KNpVBr$_{6}$ (#163) by HSE06 => maximum absolute site-projected moment within Np spheres 3.77 μB, maximum absolute site-projected moment within V spheres 2.60 μB
BaVAs$_{2}$O$_{8}$ (#14) by HSE06 => maximum absolute site-projected moment within V spheres 0.70 μB
Sr3SbO6 (R-3) by HSE06 => maximum absolute site-projected moment within O spheres 0.16 μB
CaPt$_{2}$O$_{6}$ (#162) by HSE06 => maximum absolute site-projected moment within Pt spheres 0.32 μB, maximum absolute site-projected moment within O spheres 0.18 μB
FeSn(BO$_{3}$)$_{2}$ (#2) by HSE06 => maximum absolute site-projected moment within Fe spheres 3.53 μB
Tl$_{2}$IrBr$_{2}$F$_{4}$ (#12) by HSE06 => maximum absolute site-projected moment within Ir spheres 0.54 μB
Na2YOsO6 (P21/c) by HSE06 => maximum absolute site-projected moment within Os spheres 0.43 μB
Na$_{6}$FeBr$_{6}$Cl$_{2}$ (#225) by HSE06 => maximum absolute site-projected moment within Fe spheres 3.67 μB
NiSeO$_{4}$ (#31) by HSE06 => maximum absolute site-projected moment within Ni spheres 1.74 μB
Sr$_{2}$ScMoO$_{6}$ (#12) by HSE06 => maximum absolute site-projected moment within Mo spheres 0.49 μB
Ba$_{2}$Y$_{2}$CuPtO$_{8}$ (#62) by HSE06 => maximum absolute site-projected moment within Cu spheres 0.73 μB
CrAsO4 (Imma) by HSE06 => maximum absolute site-projected moment within Cr spheres 2.46 μB
Cs$_{2}$KCeCl$_{6}$ (#225) by HSE06 => maximum absolute site-projected moment within Ce spheres 0.98 μB
VW4O12 (Fmmm) by HSE06 => maximum absolute site-projected moment within V spheres 1.84 μB, maximum absolute site-projected moment within W spheres 0.48 μB
LiPtF$_{6}$ (#163) by HSE06 => maximum absolute site-projected moment within Pt spheres 0.44 μB
Sr$_{2}$PdInO$_{6}$ (#14) by HSE06 => maximum absolute site-projected moment within Pd spheres 0.34 μB, maximum absolute site-projected moment within O spheres 0.12 μB